{"compound": "SnPO3F (stannous monofluorophosphate)", "space_group": "P-3", "method": "DFT-HSE06", "calculated smallest direct band-gap energy E_g,dir [eV]": 4.66}
{"compound": "TeS", "space_group": "P3221", "method": "DFT-HSE06", "calculated smallest direct band-gap energy E_g,dir [eV]": 1.54}
{"compound": "C2 Ca1 Na2 O6", "space_group": "R-3", "method": "DFT-r2SCAN", "calculated smallest direct band-gap energy E_g,dir [eV]": 5.62}
{"compound": "Ag1 S3 Ta1", "space_group": "Cmcm", "method": "DFT-HSE06", "calculated smallest direct band-gap energy E_g,dir [eV]": 0.81}